First-principles data

According to r²SCAN, MgNbVO6 (space group P42nm) has a density ρ of 4.58 g/cm^3. At the r²SCAN level, Sr2Au4ZnIn3 (space group P-4m2) shows a density ρ of 9.37 g/cm^3. At the r²SCAN level, VYOSe2 (space group No. 12) shows a density ρ of 5.78 g/cm^3. At the r²SCAN level, Pd4Ca2GeAs3 (space group No. 115) shows a density ρ of 7.04 g/cm^3. According to r²SCAN, PtTi3O (space group No. 140) has a density ρ of 8.67 g/cm^3, an incompressibility K of 192 GPa, a longitudinal sound velocity vL of 5.48 km/s, a transverse sound velocity of 2.40 km/s, an average sound speed v_avg of 2.71 km/s and a θ_Debye of 338 K. At the r2SCAN+rVV10 level, InBi3Te4 (space group No. 6) shows a density ρ of 7.67 g/cm^3. Experiment gives SiO2 (amorphous, fused silica) a density of 2.21 g/cm³ (298 K). At the r²SCAN level, pure-silica zeolite A (silicon(IV) oxide) shows a density ρ of 1.42 g/cm^3. At the r2SCAN+rVV10 level, TaW2Se2S4 (space group P3m1) shows a density ρ of 7.71 g/cm^3.